r2SCAN meta-GGA run on ZrGeSb (space group P4/nmm, No. 129) finished: crystallographic density D_x = 7.46 g/cc, decomposition energy ΔE_d (compound minus competing phases) = 3 meV atom⁻¹, E_coh per atom = 4.68 eV per atom, DOS(E_F) = 0.32 per eV per atom
r2SCAN meta-GGA run on La3Ni2O7 (space group Cmcm) finished: crystallographic density D_x = 7.12 g/cc, decomposition energy ΔE_d (compound minus competing phases) = -3 meV atom⁻¹
r2SCAN meta-GGA run on Ba24BiSc23O60 (space group Pm, No. 6) finished: crystallographic density D_x = 5.37 g/cc, decomposition energy ΔE_d (compound minus competing phases) = 23 meV atom⁻¹, E_coh per atom = 6.27 eV per atom
DFT-LDA run on MnP-type IrSi finished: crystallographic density D_x = 13.27 g/cc, decomposition energy ΔE_d (compound minus competing phases) = -36 meV atom⁻¹, DOS(E_F) = 0.37 per eV per atom [experimental value: density = 13.1 g/cm³]
r2SCAN+rVV10 run on Zr2Sb2H (space group P-4m2, No. 115) finished: crystallographic density D_x = 7.44 g/cc, decomposition energy ΔE_d (compound minus competing phases) = 126 meV atom⁻¹, E_coh per atom = 4.65 eV per atom, DOS(E_F) = 0.34 per eV per atom
r2SCAN+rVV10 run on RbNpO3 (space group Pm-3m, No. 221) finished: crystallographic density D_x = 7.76 g/cc, decomposition energy ΔE_d (compound minus competing phases) = 48 meV atom⁻¹, E_coh per atom = 5.84 eV per atom
r2SCAN+rVV10 run on V2O3(OH)2 (space group C2/m, No. 12) finished: crystallographic density D_x = 3.62 g/cc, decomposition energy ΔE_d (compound minus competing phases) = 50 meV atom⁻¹, E_coh per atom = 5.29 eV per atom
r2SCAN meta-GGA run on MgIrIn4 (space group I4/mcm) finished: crystallographic density D_x = 8.63 g/cc, decomposition energy ΔE_d (compound minus competing phases) = -19 meV atom⁻¹, E_coh per atom = 3.33 eV per atom, DOS(E_F) = 0.40 per eV per atom
r2SCAN+rVV10 run on Ti5CuSb3 (space group P63/mcm, No. 193) finished: crystallographic density D_x = 7.12 g/cc, decomposition energy ΔE_d (compound minus competing phases) = -40 meV atom⁻¹, E_coh per atom = 4.70 eV per atom, DOS(E_F) = 0.52 per eV per atom
r2SCAN meta-GGA run on Zn2TaN3 (space group Cmc21, No. 36) finished: crystallographic density D_x = 7.78 g/cc, decomposition energy ΔE_d (compound minus competing phases) = -107 meV atom⁻¹, E_coh per atom = 4.90 eV per atom
r2SCAN meta-GGA run on MgZrN2 (space group P63/mmc, No. 194) finished: crystallographic density D_x = 5.25 g/cc, decomposition energy ΔE_d (compound minus competing phases) = 202 meV atom⁻¹, E_coh per atom = 5.65 eV per atom
r2SCAN meta-GGA run on BeCN2 (space group I-4m2) finished: crystallographic density D_x = 2.15 g/cc, decomposition energy ΔE_d (compound minus competing phases) = 57 meV atom⁻¹, E_coh per atom = 5.79 eV per atom
vdW-DF3-opt2 run on HfGeTe4 (space group Cmc21, No. 36) finished: crystallographic density D_x = 7.24 g/cc, decomposition energy ΔE_d (compound minus competing phases) = -3 meV atom⁻¹ [experimental value: density = 7.35 g/cm³ (orthorhombic, 113 K, X-ray density)]
r2SCAN+rVV10 run on SrAg2GeS4 (space group I222) finished: crystallographic density D_x = 4.72 g/cc, decomposition energy ΔE_d (compound minus competing phases) = -24 meV atom⁻¹, E_coh per atom = 3.96 eV per atom [experimental value: SrAg2GeS4 (tetragonal, I-42m): density = 4.688 g/cm³ (calculated from X-ray cell)]
r2SCAN meta-GGA run on FeNb4S8 (space group P63/mmc) finished: crystallographic density D_x = 4.81 g/cc, decomposition energy ΔE_d (compound minus competing phases) = -8 meV atom⁻¹, E_coh per atom = 5.37 eV per atom, DOS(E_F) = 0.35 per eV per atom
r2SCAN+rVV10 run on K2GeSe4 (space group P21/c, No. 14) finished: crystallographic density D_x = 3.73 g/cc, decomposition energy ΔE_d (compound minus competing phases) = -19 meV atom⁻¹, E_coh per atom = 3.27 eV per atom [experimental value: K2GeSe4 (monoclinic): density = 3.65 g/cm³ (X-ray density)]
r2SCAN meta-GGA run on GdNi (space group Cmcm, No. 63) finished: crystallographic density D_x = 8.81 g/cc, decomposition energy ΔE_d (compound minus competing phases) = -26 meV atom⁻¹, E_coh per atom = 4.65 eV per atom, DOS(E_F) = 0.69 per eV per atom [experimental value: density = 8705 kg/m³ (CrB type, polycrystal)]
r2SCAN+rVV10 run on Li2CN2 (space group I4/mmm, No. 139) finished: crystallographic density D_x = 1.56 g/cc, decomposition energy ΔE_d (compound minus competing phases) = -354 meV atom⁻¹, E_coh per atom = 4.89 eV per atom [experimental value: density = 1.51 g/cm³ (tetragonal)]
r2SCAN+rVV10 run on In2GaAs3 (space group I-4m2) finished: crystallographic density D_x = 5.54 g/cc, decomposition energy ΔE_d (compound minus competing phases) = 21 meV atom⁻¹, E_coh per atom = 3.28 eV per atom
r2SCAN meta-GGA run on ZnBe2S3 (space group Fdd2, No. 43) finished: crystallographic density D_x = 3.11 g/cc, decomposition energy ΔE_d (compound minus competing phases) = 19 meV atom⁻¹, E_coh per atom = 4.11 eV per atom
r2SCAN meta-GGA run on Sc2Mg2Zr (space group I4/mmm, No. 139) finished: crystallographic density D_x = 3.28 g/cc, decomposition energy ΔE_d (compound minus competing phases) = 63 meV atom⁻¹, E_coh per atom = 3.42 eV per atom, DOS(E_F) = 0.74 per eV per atom
r2SCAN meta-GGA run on Mo54C (space group P-4m2, No. 115), no spin finished: crystallographic density D_x = 10.10 g/cc, E_coh per atom = 5.61 eV per atom, DOS(E_F) = 0.591 per eV per atom
r2SCAN meta-GGA run on Ag7Ga (space group P4/mmm, No. 123) finished: crystallographic density D_x = 10.01 g/cc, decomposition energy ΔE_d (compound minus competing phases) = 14 meV atom⁻¹, E_coh per atom = 2.86 eV per atom, DOS(E_F) = 0.27 per eV per atom
r2SCAN+rVV10 run on CaZn2 (space group Imma, No. 74) finished: crystallographic density D_x = 4.66 g/cc, decomposition energy ΔE_d (compound minus competing phases) = -34 meV atom⁻¹, E_coh per atom = 2.17 eV per atom, DOS(E_F) = 0.46 per eV per atom
r2SCAN meta-GGA run on ZnAs2 (space group P21/c, No. 14) finished: crystallographic density D_x = 5.12 g/cc, decomposition energy ΔE_d (compound minus competing phases) = -91 meV atom⁻¹, E_coh per atom = 2.63 eV per atom [experimental value: density = 5.08 g/cm³]
r2SCAN meta-GGA run on ZnBe2Se3 (space group Cc, No. 9) finished: crystallographic density D_x = 4.69 g/cc, decomposition energy ΔE_d (compound minus competing phases) = 14 meV atom⁻¹, E_coh per atom = 3.67 eV per atom
r2SCAN meta-GGA run on MgPt6Al8 (space group R-3, No. 148) finished: crystallographic density D_x = 9.66 g/cc, decomposition energy ΔE_d (compound minus competing phases) = 6 meV atom⁻¹, E_coh per atom = 5.35 eV per atom, DOS(E_F) = 0.21 per eV per atom
r2SCAN meta-GGA run on Ba24MoTe15O72 (space group P3m1, No. 156) finished: crystallographic density D_x = 6.26 g/cc, decomposition energy ΔE_d (compound minus competing phases) = 1 meV atom⁻¹, E_coh per atom = 4.81 eV per atom
r2SCAN+rVV10 run on Ga2Se5 (space group C2/m) finished: crystallographic density D_x = 5.08 g/cc, decomposition energy ΔE_d (compound minus competing phases) = 33 meV atom⁻¹, E_coh per atom = 3.25 eV per atom
r2SCAN+rVV10 run on ordered K2Ge0.125Si0.875SeS2 (space group Cm, No. 8) finished: crystallographic density D_x = 2.52 g/cc, decomposition energy ΔE_d (compound minus competing phases) = 10 meV atom⁻¹, E_coh per atom = 3.79 eV per atom
r2SCAN meta-GGA run on Zr5N4 (space group C2/m) finished: crystallographic density D_x = 7.02 g/cc, decomposition energy ΔE_d (compound minus competing phases) = 16 meV atom⁻¹, E_coh per atom = 7.03 eV per atom, DOS(E_F) = 0.45 per eV per atom
r2SCAN meta-GGA run on TaPd2Cu (space group Pmmn, No. 59) finished: crystallographic density D_x = 13.05 g/cc, decomposition energy ΔE_d (compound minus competing phases) = 22 meV atom⁻¹, E_coh per atom = 5.33 eV per atom, DOS(E_F) = 0.48 per eV per atom